Simulation summary

crystal	symmetry	functional	result
orthorhombic NiPdGe2	Pmn2_1, orthorhombic	r2SCAN	formation energy -0.30 eV/atom
CsBaInTe3	C2/m	r²SCAN+rVV10	density 4.83 g/cm³; cohesive energy 3.46 eV/atom